First-principles data

SevenNet-0 (machine-learned potential) gives In₈La₂SrBa₅ in I4/mmm a G_Hill of 9.42 GPa, an E_VRH of 25.42 GPa, a highest zone-center phonon frequency of the computed cell of 87.54 cm-1, a polycrystalline Poisson's ratio ν (Hill average) of 0.350, a longitudinal wave velocity of the polycrystalline aggregate of 2.677 km/s and a polycrystalline transverse sound velocity of 1.287 km/s.